Relaxed structures from a DFT study of F on N's site at the threading edge (a-type) dislocation in GaN (P63mc)

They can include metastable forms and reference structures, such as a clean host or a free molecule. Learned potentials proposed many of the starting structures, and made any amorphous part.

The defect in the perfect supercell (FGa336N335, charge +1, net moment 1 μB), relaxed in r2SCAN:
672
Lattice="17.5099 -19.2996 0 20.6935 19.2996 0 0 0 10.3674" pbc="T T T"
Ga 22.33 -14.698 0
Ga 14.298 -11.91 0
Ga 17.509 -11.929 0.01
Ga 20.721 -11.91 0
Ga 15.916 -9.177 -0.001
Ga 19.103 -9.176 -0.001
Ga 1.608 -0.961 0.001
Ga 36.593 -0.961 0
Ga 4.784 -0.925 -0.001
Ga 3.198 1.83 0.01
Ga 6.378 1.834 -0.001
Ga 35.004 1.83 0.01
Ga 33.381 4.601 0
Ga 17.509 -17.67 0.073
Ga 15.734 -14.598 0.072
Ga 19.284 -14.599 0.073
N 9.548 -9.189 1.948
N 12.731 -9.186 1.95
N 22.288 -9.186 1.95
N 25.47 -9.188 1.948
N 7.958 -6.433 1.948
N 11.14 -6.431 1.948
N 14.324 -6.43 1.949
N 17.509 -6.43 1.949
N 20.694 -6.43 1.948
N 23.878 -6.43 1.948
N 27.061 -6.432 1.947
N 30.244 -6.434 1.947
N 6.367 -3.677 1.949
N 9.55 -3.675 1.948
N 12.733 -3.674 1.948
N 15.917 -3.674 1.948
N 19.101 -3.674 1.947
N 22.285 -3.674 1.947
N 25.469 -3.674 1.947
N 28.651 -3.676 1.948
N 31.834 -3.678 1.948
N 7.96 -0.919 1.949
N 11.143 -0.918 1.948
N 14.326 -0.918 1.947
N 17.509 -0.917 1.947
N 20.693 -0.917 1.946
N 23.876 -0.918 1.947
N 27.059 -0.918 1.947
N 30.242 -0.919 1.949
N 9.553 1.839 1.948
N 12.735 1.839 1.947
N 15.918 1.839 1.946
N 19.101 1.839 1.946
N 22.284 1.839 1.946
N 25.467 1.839 1.947
N 28.649 1.839 1.948
N 7.963 4.597 1.95
N 11.145 4.596 1.948
N 14.327 4.596 1.947
N 17.51 4.596 1.946
N 20.692 4.596 1.946
N 23.875 4.596 1.947
N 27.057 4.596 1.948
N 30.239 4.597 1.95
N 9.552 7.354 1.948
N 12.735 7.353 1.947
N 15.918 7.352 1.946
N 19.101 7.352 1.946
N 22.284 7.352 1.947
N 25.467 7.353 1.947
N 28.649 7.353 1.948
N 11.143 10.11 1.947
N 14.326 10.109 1.947
N 17.509 10.108 1.947
N 20.692 10.108 1.947
N 23.876 10.109 1.947
N 27.059 10.109 1.948
N 15.917 12.864 1.948
N 19.101 12.864 1.948
N 22.284 12.864 1.948
N 25.468 12.865 1.948
N 17.508 15.62 1.95
N 23.877 15.62 1.95
N 17.509 -17.471 1.972
N 15.91 -14.699 1.971
N 19.109 -14.699 1.972
N 22.29 -14.703 1.951
N 11.139 -11.945 1.95
N 14.322 -11.942 1.951
N 17.509 -11.941 1.957
N 20.696 -11.942 1.951
N 23.879 -11.945 1.95
N 15.916 -9.186 1.952
N 19.103 -9.186 1.951
N 1.593 -0.924 1.951
N 4.777 -0.921 1.952
N 33.425 -0.922 1.951
N 36.609 -0.924 1.951
N 3.188 1.836 1.957
N 6.37 1.839 1.952
N 31.832 1.838 1.951
N 35.014 1.836 1.957
N 33.422 4.596 1.951
N 20.692 15.621 1.95
Ga 14.297 -15.635 2.606
Ga 17.509 -15.623 2.586
Ga 20.722 -15.635 2.607
Ga 12.724 -12.861 2.592
Ga 22.294 -12.86 2.593
Ga 15.914 -12.834 2.606
Ga 19.105 -12.834 2.607
Ga 11.137 -10.104 2.589
Ga 14.32 -10.095 2.592
Ga 17.509 -10.09 2.593
Ga 20.699 -10.094 2.592
Ga 23.882 -10.103 2.589
Ga 27.063 -10.107 2.587
Ga 28.652 -7.352 2.586
Ga 9.549 -7.35 2.587
Ga 12.732 -7.345 2.588
Ga 15.916 -7.342 2.589
Ga 19.103 -7.341 2.589
Ga 22.288 -7.344 2.588
Ga 25.47 -7.349 2.587
Ga 4.778 -4.601 2.588
Ga 7.961 -4.596 2.587
Ga 11.143 -4.592 2.587
Ga 14.326 -4.59 2.587
Ga 17.51 -4.588 2.587
Ga 20.694 -4.589 2.586
Ga 23.877 -4.591 2.586
Ga 27.059 -4.594 2.586
Ga 30.24 -4.597 2.587
Ga 3.192 -1.849 2.592
Ga 6.374 -1.843 2.589
Ga 9.554 -1.838 2.587
Ga 12.736 -1.836 2.586
Ga 15.919 -1.834 2.586
Ga 19.101 -1.834 2.586
Ga 22.284 -1.835 2.586
Ga 25.466 -1.837 2.586
Ga 28.647 -1.839 2.587
Ga 31.828 -1.844 2.589
Ga 35.01 -1.85 2.592
Ga 1.616 0.901 2.607
Ga 4.791 0.911 2.593
Ga 7.967 0.917 2.589
Ga 11.147 0.92 2.587
Ga 14.328 0.921 2.586
Ga 17.51 0.921 2.585
Ga 20.692 0.921 2.585
Ga 23.874 0.92 2.585
Ga 27.055 0.919 2.586
Ga 30.234 0.916 2.588
Ga 33.411 0.91 2.593
Ga 36.585 0.9 2.606
Ga 6.381 3.675 2.592
Ga 9.558 3.676 2.588
Ga 12.738 3.677 2.586
Ga 15.919 3.677 2.585
Ga 19.101 3.677 2.585
Ga 22.283 3.677 2.585
Ga 25.464 3.676 2.586
Ga 28.643 3.676 2.588
Ga 31.821 3.675 2.592
Ga 7.966 6.436 2.589
Ga 11.146 6.434 2.587
Ga 14.328 6.433 2.586
Ga 17.51 6.433 2.585
Ga 20.692 6.433 2.585
Ga 23.874 6.433 2.586
Ga 27.056 6.434 2.587
Ga 30.236 6.435 2.589
Ga 12.735 9.19 2.586
Ga 15.918 9.189 2.586
Ga 19.1 9.188 2.586
Ga 22.283 9.188 2.586
Ga 25.466 9.189 2.586
Ga 28.649 9.191 2.587
Ga 14.324 11.945 2.586
Ga 17.508 11.943 2.587
Ga 20.692 11.943 2.587
Ga 23.876 11.944 2.587
Ga 27.06 11.946 2.587
Ga 15.913 14.698 2.588
Ga 19.099 14.697 2.589
Ga 22.286 14.697 2.589
Ga 20.692 17.451 2.593
N 14.314 -15.627 4.549
N 17.509 -15.623 4.548
N 20.704 -15.627 4.55
N 12.731 -12.864 4.544
N 15.915 -12.854 4.549
N 19.103 -12.853 4.55
N 22.287 -12.864 4.545
N 11.141 -10.107 4.541
N 14.324 -10.104 4.544
N 17.509 -10.103 4.545
N 20.695 -10.104 4.544
N 23.878 -10.107 4.541
N 27.061 -10.108 4.54
N 9.55 -7.351 4.54
N 25.469 -7.35 4.54
N 28.651 -7.352 4.539
N 12.733 -7.348 4.541
N 15.917 -7.348 4.541
N 19.101 -7.348 4.541
N 22.285 -7.348 4.54
N 4.777 -4.597 4.541
N 7.96 -4.595 4.54
N 11.143 -4.593 4.54
N 14.326 -4.592 4.54
N 17.509 -4.592 4.54
N 20.693 -4.592 4.539
N 23.876 -4.593 4.539
N 27.059 -4.594 4.539
N 30.242 -4.596 4.54
N 3.186 -1.841 4.544
N 6.369 -1.839 4.542
N 9.552 -1.837 4.54
N 12.735 -1.836 4.539
N 15.918 -1.836 4.539
N 19.101 -1.836 4.539
N 22.284 -1.836 4.538
N 25.467 -1.837 4.539
N 28.65 -1.838 4.54
N 31.833 -1.839 4.541
N 35.016 -1.842 4.544
N 4.779 0.917 4.545
N 7.962 0.919 4.542
N 11.144 0.92 4.54
N 14.327 0.92 4.539
N 17.509 0.92 4.538
N 20.692 0.92 4.538
N 23.875 0.92 4.538
N 27.058 0.919 4.539
N 30.24 0.918 4.541
N 33.423 0.917 4.545
N 36.601 0.912 4.55
N 6.372 3.676 4.544
N 9.554 3.676 4.54
N 12.736 3.677 4.539
N 15.918 3.677 4.538
N 19.101 3.677 4.538
N 22.284 3.677 4.538
N 25.466 3.676 4.539
N 28.648 3.676 4.54
N 31.83 3.676 4.544
N 7.961 6.435 4.541
N 11.143 6.434 4.539
N 14.326 6.434 4.538
N 17.509 6.433 4.538
N 20.692 6.433 4.538
N 23.875 6.433 4.538
N 27.058 6.434 4.539
N 30.241 6.434 4.541
N 12.734 9.191 4.539
N 15.917 9.19 4.539
N 19.101 9.19 4.539
N 22.284 9.19 4.539
N 25.468 9.19 4.539
N 28.651 9.191 4.54
N 14.325 11.947 4.539
N 17.508 11.946 4.539
N 20.692 11.946 4.54
N 23.877 11.947 4.54
N 27.061 11.947 4.54
N 15.915 14.702 4.54
N 19.1 14.702 4.541
N 22.285 14.703 4.541
N 20.693 17.459 4.545
N 1.6 0.912 4.55
Ga 17.509 -17.488 5.15
Ga 15.894 -14.69 5.149
Ga 19.124 -14.69 5.15
Ga 22.302 -14.698 5.185
Ga 11.133 -11.942 5.181
Ga 14.312 -11.934 5.185
Ga 17.509 -11.931 5.188
Ga 20.706 -11.934 5.185
Ga 23.886 -11.941 5.181
Ga 9.546 -9.187 5.179
Ga 12.727 -9.182 5.18
Ga 15.915 -9.18 5.182
Ga 19.104 -9.179 5.182
Ga 22.291 -9.181 5.18
Ga 25.473 -9.186 5.179
Ga 7.958 -6.433 5.179
Ga 11.14 -6.429 5.179
Ga 14.324 -6.427 5.179
Ga 17.51 -6.426 5.179
Ga 20.695 -6.426 5.179
Ga 23.879 -6.428 5.178
Ga 27.061 -6.431 5.178
Ga 30.243 -6.434 5.178
Ga 6.369 -3.679 5.18
Ga 9.552 -3.675 5.179
Ga 12.734 -3.673 5.178
Ga 15.918 -3.671 5.178
Ga 19.102 -3.671 5.178
Ga 22.285 -3.672 5.178
Ga 25.468 -3.674 5.178
Ga 28.65 -3.677 5.178
Ga 31.832 -3.68 5.179
Ga 1.595 -0.936 5.185
Ga 4.781 -0.925 5.182
Ga 7.963 -0.92 5.18
Ga 11.145 -0.918 5.178
Ga 14.327 -0.917 5.178
Ga 17.51 -0.916 5.177
Ga 20.693 -0.916 5.177
Ga 23.875 -0.917 5.177
Ga 27.057 -0.919 5.178
Ga 30.238 -0.921 5.179
Ga 33.42 -0.926 5.182
Ga 36.606 -0.936 5.185
Ga 3.196 1.831 5.188
Ga 6.376 1.837 5.182
Ga 9.556 1.839 5.179
Ga 12.737 1.839 5.178
Ga 15.919 1.84 5.177
Ga 19.101 1.84 5.177
Ga 22.283 1.839 5.177
Ga 25.465 1.839 5.178
Ga 28.645 1.838 5.179
Ga 31.825 1.836 5.182
Ga 35.006 1.831 5.188
Ga 7.969 4.598 5.18
Ga 11.148 4.597 5.178
Ga 14.328 4.596 5.177
Ga 17.51 4.595 5.177
Ga 20.692 4.595 5.177
Ga 23.873 4.595 5.177
Ga 27.054 4.596 5.178
Ga 30.233 4.597 5.18
Ga 33.41 4.601 5.185
Ga 9.556 7.355 5.179
Ga 12.737 7.353 5.178
Ga 15.918 7.352 5.177
Ga 19.101 7.351 5.177
Ga 22.283 7.351 5.177
Ga 25.465 7.352 5.178
Ga 28.646 7.354 5.179
Ga 11.144 10.11 5.178
Ga 14.326 10.108 5.178
Ga 17.509 10.107 5.178
Ga 20.692 10.106 5.178
Ga 23.875 10.107 5.178
Ga 27.058 10.109 5.178
Ga 15.916 12.862 5.178
Ga 19.1 12.86 5.179
Ga 22.284 12.861 5.179
Ga 25.469 12.862 5.179
Ga 17.506 15.614 5.18
Ga 20.692 15.613 5.181
Ga 23.879 15.614 5.18
N 17.509 -17.477 7.128
N 15.903 -14.695 7.127
N 19.115 -14.695 7.127
N 22.289 -14.702 7.139
N 11.139 -11.945 7.134
N 14.322 -11.944 7.139
N 17.509 -11.944 7.142
N 20.697 -11.943 7.139
N 23.88 -11.945 7.134
N 9.548 -9.189 7.132
N 12.731 -9.187 7.133
N 15.917 -9.187 7.135
N 19.102 -9.187 7.135
N 22.288 -9.186 7.133
N 25.47 -9.188 7.132
N 7.957 -6.433 7.132
N 11.14 -6.431 7.132
N 14.325 -6.431 7.132
N 17.509 -6.43 7.133
N 20.694 -6.43 7.132
N 23.878 -6.43 7.131
N 27.061 -6.432 7.131
N 30.244 -6.433 7.131
N 6.367 -3.677 7.133
N 9.55 -3.675 7.132
N 12.734 -3.674 7.131
N 15.917 -3.674 7.131
N 19.101 -3.674 7.131
N 22.285 -3.674 7.131
N 25.469 -3.674 7.131
N 28.652 -3.676 7.131
N 31.835 -3.677 7.132
N 1.592 -0.924 7.139
N 4.776 -0.92 7.135
N 7.96 -0.919 7.133
N 11.143 -0.918 7.131
N 14.326 -0.918 7.131
N 17.509 -0.917 7.13
N 20.693 -0.917 7.13
N 23.876 -0.918 7.13
N 27.059 -0.918 7.131
N 30.242 -0.919 7.133
N 33.425 -0.92 7.135
N 36.61 -0.924 7.139
N 3.185 1.838 7.142
N 6.369 1.838 7.135
N 9.552 1.839 7.132
N 12.735 1.839 7.131
N 15.918 1.839 7.13
N 19.101 1.839 7.13
N 22.284 1.839 7.13
N 25.467 1.839 7.131
N 28.65 1.839 7.132
N 31.833 1.838 7.135
N 35.017 1.838 7.142
N 7.963 4.597 7.133
N 11.145 4.596 7.131
N 14.327 4.596 7.13
N 17.51 4.596 7.13
N 20.692 4.596 7.13
N 23.875 4.596 7.13
N 27.057 4.596 7.131
N 30.239 4.597 7.133
N 33.422 4.598 7.138
N 9.553 7.354 7.132
N 12.735 7.353 7.131
N 15.918 7.352 7.13
N 19.101 7.352 7.13
N 22.284 7.352 7.13
N 25.467 7.353 7.131
N 28.649 7.353 7.132
N 11.143 10.11 7.131
N 14.326 10.109 7.13
N 17.509 10.108 7.131
N 20.692 10.108 7.131
N 23.876 10.109 7.131
N 27.059 10.109 7.131
N 15.917 12.864 7.131
N 19.101 12.864 7.132
N 22.284 12.864 7.132
N 25.468 12.865 7.132
N 17.508 15.62 7.133
N 20.692 15.62 7.134
N 23.877 15.62 7.133
Ga 17.509 -15.622 7.523
Ga 14.307 -15.628 7.765
Ga 20.711 -15.627 7.766
Ga 12.724 -12.86 7.773
Ga 22.295 -12.859 7.774
Ga 15.912 -12.848 7.766
Ga 19.106 -12.847 7.766
Ga 11.137 -10.104 7.771
Ga 14.321 -10.096 7.77
Ga 17.509 -10.094 7.775
Ga 20.698 -10.095 7.77
Ga 23.882 -10.103 7.771
Ga 27.063 -10.107 7.77
Ga 28.652 -7.352 7.77
Ga 9.549 -7.35 7.771
Ga 12.732 -7.345 7.771
Ga 15.917 -7.343 7.772
Ga 19.102 -7.342 7.771
Ga 22.288 -7.344 7.77
Ga 25.47 -7.348 7.77
Ga 4.778 -4.6 7.771
Ga 7.961 -4.596 7.771
Ga 11.143 -4.592 7.77
Ga 14.326 -4.59 7.77
Ga 17.51 -4.589 7.77
Ga 20.694 -4.589 7.77
Ga 23.877 -4.591 7.77
Ga 27.059 -4.594 7.77
Ga 30.241 -4.597 7.77
Ga 3.191 -1.848 7.77
Ga 6.373 -1.842 7.772
Ga 9.554 -1.838 7.771
Ga 12.736 -1.836 7.77
Ga 15.919 -1.834 7.769
Ga 19.101 -1.834 7.769
Ga 22.284 -1.835 7.769
Ga 25.466 -1.837 7.769
Ga 28.647 -1.839 7.77
Ga 31.828 -1.843 7.771
Ga 35.01 -1.849 7.77
Ga 1.604 0.906 7.766
Ga 4.787 0.913 7.775
Ga 7.966 0.917 7.772
Ga 11.147 0.92 7.77
Ga 14.328 0.921 7.769
Ga 17.51 0.921 7.769
Ga 20.692 0.921 7.769
Ga 23.874 0.92 7.769
Ga 27.055 0.919 7.77
Ga 30.235 0.916 7.771
Ga 33.415 0.912 7.775
Ga 36.598 0.906 7.766
Ga 6.38 3.675 7.77
Ga 9.558 3.676 7.77
Ga 12.738 3.677 7.769
Ga 15.919 3.677 7.769
Ga 19.101 3.677 7.769
Ga 22.283 3.677 7.769
Ga 25.464 3.676 7.769
Ga 28.644 3.676 7.77
Ga 31.822 3.675 7.77
Ga 7.966 6.436 7.771
Ga 11.146 6.434 7.77
Ga 14.328 6.433 7.769
Ga 17.51 6.433 7.769
Ga 20.692 6.433 7.769
Ga 23.874 6.433 7.769
Ga 27.055 6.433 7.77
Ga 30.236 6.435 7.771
Ga 12.735 9.19 7.769
Ga 15.917 9.189 7.769
Ga 19.1 9.188 7.769
Ga 22.283 9.188 7.769
Ga 25.466 9.189 7.77
Ga 28.649 9.191 7.771
Ga 14.324 11.945 7.77
Ga 17.508 11.943 7.77
Ga 20.692 11.943 7.77
Ga 23.877 11.944 7.77
Ga 27.06 11.946 7.77
Ga 15.913 14.699 7.77
Ga 19.099 14.697 7.771
Ga 22.286 14.697 7.771
Ga 20.692 17.45 7.774
N 14.31 -15.627 9.725
F 17.504 -15.613 9.666
N 20.709 -15.627 9.725
N 12.73 -12.864 9.729
N 19.105 -12.85 9.725
N 22.288 -12.864 9.729
N 15.913 -12.85 9.725
N 11.141 -10.106 9.725
N 14.323 -10.094 9.724
N 17.509 -10.107 9.729
N 20.696 -10.093 9.724
N 23.878 -10.106 9.725
N 27.061 -10.108 9.723
N 9.55 -7.351 9.724
N 28.651 -7.352 9.723
N 12.732 -7.346 9.724
N 15.918 -7.347 9.725
N 19.101 -7.347 9.725
N 22.286 -7.345 9.723
N 25.469 -7.35 9.723
N 4.779 -4.599 9.724
N 7.96 -4.595 9.724
N 11.143 -4.592 9.723
N 14.326 -4.592 9.723
N 17.509 -4.591 9.723
N 20.693 -4.592 9.723
N 23.877 -4.592 9.723
N 27.059 -4.594 9.723
N 30.242 -4.596 9.723
N 3.194 -1.848 9.724
N 6.37 -1.839 9.725
N 9.553 -1.838 9.724
N 12.735 -1.836 9.723
N 15.918 -1.836 9.722
N 19.101 -1.836 9.722
N 22.284 -1.836 9.722
N 25.467 -1.837 9.722
N 28.649 -1.838 9.723
N 31.831 -1.839 9.725
N 35.008 -1.848 9.724
N 1.603 0.908 9.725
N 4.776 0.919 9.729
N 7.962 0.918 9.725
N 11.144 0.919 9.723
N 14.327 0.92 9.722
N 17.51 0.92 9.722
N 20.692 0.92 9.722
N 23.875 0.92 9.722
N 27.058 0.919 9.723
N 30.24 0.917 9.725
N 33.426 0.919 9.729
N 36.6 0.908 9.725
N 6.381 3.672 9.724
N 9.556 3.676 9.723
N 12.737 3.676 9.722
N 15.918 3.677 9.722
N 19.101 3.677 9.722
N 22.283 3.677 9.722
N 25.465 3.676 9.722
N 28.645 3.675 9.723
N 31.821 3.672 9.724
N 7.962 6.434 9.725
N 11.144 6.434 9.723
N 14.326 6.434 9.722
N 17.509 6.433 9.722
N 20.692 6.433 9.722
N 23.875 6.433 9.722
N 27.058 6.433 9.723
N 30.241 6.434 9.725
N 12.734 9.19 9.723
N 15.917 9.19 9.722
N 19.101 9.19 9.722
N 22.284 9.19 9.722
N 25.468 9.19 9.723
N 28.651 9.191 9.724
N 14.324 11.946 9.723
N 17.508 11.946 9.723
N 20.692 11.946 9.723
N 23.877 11.946 9.723
N 27.061 11.946 9.723
N 15.913 14.7 9.723
N 19.099 14.702 9.725
N 22.286 14.702 9.725
N 20.693 17.458 9.729
Ga 11.129 -11.94 10.365
Ga 23.89 -11.939 10.365
Ga 9.545 -9.187 10.363
Ga 12.724 -9.176 10.365
Ga 22.295 -9.175 10.364
Ga 25.474 -9.185 10.363
Ga 7.958 -6.433 10.362
Ga 11.139 -6.428 10.363
Ga 14.324 -6.426 10.363
Ga 17.51 -6.424 10.363
Ga 20.695 -6.425 10.363
Ga 23.88 -6.426 10.362
Ga 27.061 -6.431 10.362
Ga 30.243 -6.435 10.362
Ga 6.37 -3.68 10.363
Ga 9.552 -3.675 10.362
Ga 12.734 -3.673 10.362
Ga 15.918 -3.671 10.362
Ga 19.102 -3.671 10.362
Ga 22.285 -3.672 10.361
Ga 25.468 -3.673 10.361
Ga 28.649 -3.677 10.362
Ga 31.831 -3.68 10.363
Ga 7.965 -0.921 10.364
Ga 11.145 -0.918 10.362
Ga 14.327 -0.916 10.361
Ga 17.51 -0.916 10.361
Ga 20.693 -0.916 10.361
Ga 23.875 -0.917 10.361
Ga 27.056 -0.919 10.362
Ga 30.237 -0.922 10.363
Ga 33.417 -0.926 10.366
Ga 9.557 1.838 10.363
Ga 12.738 1.839 10.361
Ga 15.919 1.84 10.361
Ga 19.101 1.84 10.361
Ga 22.283 1.839 10.361
Ga 25.464 1.839 10.361
Ga 28.645 1.837 10.363
Ga 31.824 1.833 10.366
Ga 7.976 4.598 10.364
Ga 11.15 4.596 10.362
Ga 14.329 4.596 10.361
Ga 17.51 4.596 10.361
Ga 20.692 4.595 10.361
Ga 23.873 4.595 10.361
Ga 27.052 4.596 10.362
Ga 30.226 4.597 10.364
Ga 9.557 7.356 10.363
Ga 12.737 7.353 10.361
Ga 15.919 7.351 10.361
Ga 19.101 7.351 10.361
Ga 22.283 7.351 10.361
Ga 25.465 7.352 10.361
Ga 28.645 7.354 10.363
Ga 11.145 10.111 10.362
Ga 14.326 10.107 10.361
Ga 17.509 10.106 10.361
Ga 20.692 10.106 10.361
Ga 23.875 10.107 10.362
Ga 27.058 10.109 10.362
Ga 15.915 12.86 10.362
Ga 19.1 12.859 10.363
Ga 22.285 12.859 10.363
Ga 25.469 12.861 10.363
Ga 17.502 15.608 10.364
Ga 20.692 15.608 10.365
Ga 23.882 15.609 10.365
